- RbAg2VBr6 (space group P1): r²SCAN+U+rVV10 mean electron effective mass 4.70 m_e